Simulation summary

At the DFT-r2SCAN level, InYCu4 (#216) (remark: without LO-TO splitting) shows a highest zone-center phonon frequency of 261 cm-1.